DFT-r2SCAN gives trigonal Y3P2Se (P-3m1, #164) a net magnetic moment of 0.00 μB/atom. DFT-r2SCAN predicts that cubic BaPt6P2 (Pa-3, #205) has a net magnetic moment of 0.00 μB/atom. DFT-r2SCAN gives hexagonal Zr3Al (P6_3/mmc, #194) a net magnetic moment of 0.00 μB/atom. DFT-r2SCAN predicts that ZrPd2Cu (I4/mmm) has a net magnetic moment of 0.00 μB/atom. B3LYP predicts that monoclinic Ag2CdSiTeS3 (Cm, #8) has a net magnetic moment of 0.00 μB/atom. HSEsol gives Zn2PN3 (Cmc21) a net magnetic moment of 0.00 μB/atom. r2SCAN+rVV10 gives monoclinic Bi2MnSe4 (C2/m, #12) a net magnetic moment of 0.00 μB/atom. DFT-HSE06 gives tetragonal CuAl3As2Se2 (P-4m2, #115) a net magnetic moment of 0.00 μB/atom. DFT-r2SCAN gives trigonal K2Ga2Sb2O7 (P-3, #147) a net magnetic moment of 0.00 μB/atom. DFT-r2SCAN predicts that Sc2Pt4Al3 (Cmce) has a net magnetic moment of 0.00 μB/atom. DFT-r2SCAN gives hexagonal Ba3Te2O9 (P6_3/mmc, #194) a net magnetic moment of 0.00 μB/atom. DFT-r2SCAN gives monoclinic LiV2F7 (C2/c, #15) (remark: the magnetic order is undecided) a net magnetic moment of 0.40 μB/atom. DFT-r2SCAN gives zinc-blende AlP (F-43m) a net magnetic moment of 0.00 μB/atom. DFT-r2SCAN gives hexagonal Ni2Ge (P6_3/mmc, #194) a net magnetic moment of 0.00 μB/atom. r2SCAN+rVV10 gives monoclinic La4Bi3Se (P2/c, #13) a net magnetic moment of 0.00 μB/atom. r2SCAN+rVV10 gives monoclinic Sr2GaGeN (P2_1/m, #11) a net magnetic moment of 0.00 μB/atom. r2SCAN+rVV10 predicts that monoclinic K3SiTe3 (C2/m, #12) has a net magnetic moment of 0.00 μB/atom. DFT-r2SCAN gives orthorhombic Mg9Ag11In4 (Cmmm, #65) a net magnetic moment of 0.00 μB/atom. r2SCAN+rVV10 gives ThHf4N6 (Cmcm) a net magnetic moment of 0.00 μB/atom. r2SCAN+U gives monoclinic Mn(BF4)F (C2/c, #15) a net magnetic moment of 0.00 μB/atom. DFT-HSE06 gives orthorhombic Ga2AlN3 (Imm2, #44) a net magnetic moment of 0.00 μB/atom. DFT-r2SCAN predicts that orthorhombic TlNbTeO6 (Ima2, #46) has a net magnetic moment of 0.00 μB/atom. DFT-r2SCAN gives cubic Ti6Ga2H (Fm-3m, #225) a net magnetic moment of 0.00 μB/atom. DFT-r2SCAN predicts that monoclinic Nb5C4 (C2/m, #12) has a net magnetic moment of 0.00 μB/atom.